Calculated properties

formula & symmetry & system & theory & result \\
\hline
Zr$_{3}$Tc$_{3}$Si$_{2}$B & P$\bar{6}$2m, no. 189 & - & PBEsol, Reuss's bound at 300 K & Reuss bulk modulus at 300 K by PBEsol 201 GPa \\
LaMg2P2 & P-3m1 & - & r2SCAN+rVV10 & net magnetic moment 0.0 μB/atom \\
hunchunite (Au$_{2}$Pb) & - & - & r²SCAN & density 15.35 g/cm³; energy above competing phases 14 meV/atom; cohesive energy 3.28 eV/atom; states at Fermi level 0.18 per eV per atom \\
LaPt2B & P6222 & no spin & r²SCAN & formation energy -1.0 eV/atom \\